Computed values

amorphous SiO2 with 4.1 F per nm², etch step (*O)SiF3 + HCl(g) → *OH + SiClF3(g) (HCl breaking the last Si-O back bond; once the site has reacted with 2 HF), at the Si that starts bonded to F at 1.56, F at 1.57, F at 1.57 and O at 1.60 Å, whose 1.60 Å bond breaks, 1.45 nm² cell; r2SCAN+rVV10 (remark: one edge is a state of the slab's back; one patch of a glass that a learned potential made; one site of one small amorphous model; the surface is metastable, as it has a lower form); E_LUMO of the reacted slab (E_vac = 0, any gas product removed): -1.99 eV